{"compound": "cuprite (copper(I) oxide)", "system": "Cl_O-v_Cu, global-minimum configuration found for each charge state", "method": "HSE06 hybrid DFT", "remark": "the supercell may bias an open shell's anisotropy; not checked against measurements", "minimum dE_f/dε over defect orientations for biaxial tensile strain in the (001) plane, q = -1, EF at the VBM [meV/%]": 9, "maximum dE_f/dε over defect orientations for biaxial tensile strain in the (001) plane, q = -1, EF at the VBM [meV/%]": 13, "strain derivative of the defect formation energy for uniaxial stress along [110] (tensile strain positive), charge state -1, EF at the VBM, minimum over defect orientations [meV/%]": -12, "max. dE_f/dε over orientations (uniaxial stress ∥ [110], tensile ε > 0, q = -1, EF = E_VBM) [meV/%]": 18}
{"compound": "ordered Hf0.5Zr0.5O2", "space_group": "Pc", "system": "Ga_Hf-Ti_Hf, polar orthorhombic phase, Hf and Zr in alternate (001) planes, charge 0, spin 1/2, about C1 symmetry, nucleus: Ga with 4 O at 1.90 to 1.97 Å, part of the defect, 2.81 Å from the atom with the most spin", "method": "DD-PBE0 on HSE06 geometries", "remark": "a lower, rearranged state exists; the isotropic part lacks core polarization", "A_iso(⁶⁹Ga) [MHz]": -9.45, "axial hyperfine coupling constant b of ⁶⁹Ga (with A∥ = a + 2b) [MHz]": 0.39}
{"compound": "gold (100) surface, bare before adsorption, with 0.7 × 10¹⁴ H atoms/cm² adsorbed", "system": "surface unit cell of 1.34 nm²", "method": "r2SCAN+rVV10", "remark": "from a provisional projection", "⟨ICOHP⟩ of H–Au bonds, added H bound to 2 Au [eV]": -2.06, "ICOBI-derived mean bond order of H–Au bonds formed by added H having 2 Au in the first coordination shell": 0.29}
{"compound": "near-interface Si vacancy in Si4O5N2/Si(001)", "system": "depth 7.7 Å in Si (interface 1), site coordinated by 4 Si", "method": "HSE06 hybrid DFT", "remark": "one site in one model; a broken-symmetry spin state; this method missed its lab check", "Fermi energy relative to the Si VBM at which charge states 0 and -1 are equally stable [eV]": 0.71, "(0/-1) charge transition level below the CBM of Si [eV]": 0.42, "defect level (0/-1) above EV of a-Si4O5N2 [eV]": 3.23, "energy from the 0/-1 transition level up to the amorphous Si4O5N2 CBM [eV]": 2.78}
{"compound": "Cu (copper)", "space_group": "Fm-3m", "system": "pair of substitutional rhodium (replacing copper) and interstitial hydrogen atoms, cell with 108 lattice sites, defect–defect distance 4.00 Å, 1 bridging host atom, H 6-fold coordinated to Cu", "method": "r2SCAN meta-GGA", "shortest H-Cu interatomic distance [angstrom]": 1.81}
{"compound": "first intermediate in the aqueous cleavage of the Si-O bond of Si(OH)3-OSi(CH3)3 (a cluster model of a silylated oxide or low-k film) by water (helped by H3PO4)", "system": "3 further explicit waters, etchant at 1 mol/L, associative path; at this point: adduct", "method": "ωB97M-V/SMD//B3LYP-D4", "Wiberg bond index of the Si–O bond to the leaving group": 0.66, "IAO atomic charge at the Si centre [e]": 1.87, "IAO atomic charge on the departing O atom [e]": -0.98}
{"compound": "InSb (F-43m) with Zn on 6.25% of the In sites (9.0×10²⁰ cm⁻³)", "system": "periodic array of neutral dopants, at the undoped r2SCAN+rVV10 lattice, no spin-orbit coupling", "method": "TASK on r2SCAN geometries", "remark": "the same calculation in HSE06 missed its lab check", "calculated band-gap change ΔEg for jellium hole doping of the pure host to the same carrier concentration [eV]": 0.007, "blue shift of the absorption edge of the undoped host at the same hole concentration in jellium [eV]": 0.629, "optical effective mass of the undoped host with the same number of holes in a jellium background [m_e]": 0.390, "unscreened Drude plasma frequency of the pure host with equivalent jellium-compensated hole doping [eV]": 1.79}
{"compound": "the reaction Hf(MeCp)* → Hf(cyclo[C(CH2)CHCHCHCH])* + H* on Hf/N-terminated HfN(100)", "method": "optB88-vdW//rev-vdW-DF2", "remark": "the same calculation in rev-vdW-DF2 missed its lab check; the barrier may be too low, as DFT didn't follow the whole path", "forward activation barrier from the adsorbed reactant [eV]": 0.84}
{"compound": "single Bi adatom at a close-packed step of Al(100)", "method": "transition-state theory on r2SCAN+rVV10", "remark": "this method missed its lab check on barriers", "hop-over (roll-over) step-descent rate per path at 25 °C [s⁻¹]": 0.00094, "hop-over (roll-over) step-descent rate per path at 100 °C [s⁻¹]": 1.0, "hop-over (roll-over) step-descent rate per path at 250 °C [s⁻¹]": 3100, "hop-over (roll-over) step-descent rate per path at 400 °C [s⁻¹]": 260000}
{"compound": "the aqueous oxidation of the Si-Ge bond of SiH3-GeH3 (a cluster model of SiGe) by H2O2 with HCl", "system": "3 further explicit waters, etchant at 1 mol/L, its parts already together, one-step oxidation", "method": "LC-ωPBE-D3(BJ)/SMD//B3LYP-D4", "remark": "this method missed its lab check; the change with temperature is unreliable; ωB97M-V's barriers for Ge and SiGe are far above those from measured etch rates", "lg(k/s⁻¹) per bond from Eyring theory at 80 °C and c(preassociated etchant) = 1 mol/L": -10.4}
{"compound": "interstitial hydrogen in amorphous indium silicon oxide (In:Si = 5:1)", "system": "155-atom cell, configuration 3", "method": "DD-PBE0 + transition-state theory with r2SCAN prefactors", "remark": "a learned potential made the glass; the activation energy is too high, to judge by measurements on In-Ga-Zn oxides", "log10 D (cm²/s) at 400 °C, EF at the CBM, with trapping in charge state -1": -12.2}
{"compound": "amorphous oxide of In and Zn in the atomic ratio 1:5", "system": "O atom (neighbours Zn at 2.02 Å (which has 5 O), Zn at 2.05 Å (5 O), In at 2.20 Å (6 O), In at 2.26 Å (5 O)), no defects, quench #2, broadening = 1 eV, energy calibrated to expt. ZnO peak", "method": "r2SCAN with half a core hole", "remark": "not checked against measurements; a learned potential made the glass", "oxygen K-edge photoabsorption cross section at peak 1 of 2 [Mb]": 1.08, "σ_peak (O K-edge, 2nd of 2 peaks) [Mb]": 1.00}
{"compound": "Sn atom dissolved interstitially in amorphous ZrO2", "system": "cell average, taking the minimum-energy configuration from each cell", "method": "r2SCAN meta-GGA", "remark": "not checked against measurements; a learned potential made the glass", "(4+/2+) thermodynamic transition level above the valence band edge [eV]": 2.25, "(2+/0) thermodynamic transition level above the valence band edge [eV]": 3.36}
{"compound": "amorphous In-Ga-Zn oxide (In:Ga:Zn = 5:1:6)", "system": "Zn atom (bonded to 4 O at 1.98 to 2.00 Å), defect-free, quenched sample 7", "method": "HSE06 on r2SCAN geometries", "remark": "such values missed their lab check; a learned potential made the glass", "⁶⁷Zn NQCC (C_Q) [MHz]": -13.5}
{"compound": "pseudomorphic Si0.5Ge0.5 on Si(001)", "system": "Si atom (bonded to 2 Si at 2.36 to 2.50 Å and 1 Ge at 2.40 Å; 2.0 Å from the defect's centre; 3.5 Å into the Si0.5Ge0.5 from the interface) at a Si vacancy (charge 0; 4.9 Å into the Si0.5Ge0.5 from the interface) in a stack", "method": "HSE06 hybrid DFT", "remark": "one small model of the interface", "ground-state intrinsic atomic orbital charge q_IAO of Si [e]": 0.01}
{"compound": "N3≡Ga• dangling bond near the SiO2/Al0.25Ga0.75N polar-face interfaces", "system": "0.6 Å into the Al0.25Ga0.75N from interface 1, the metal face, (0001), of Al0.25Ga0.75N against SiO2, total charge 0, reaction: Ga• + H2O → Ga-OH + H", "method": "HSE06 hybrid DFT", "remark": "one path at one site in one model; the released atom ends up bonded, not free; not checked against measurements", "activation energy of the forward reaction [eV]": 1.85}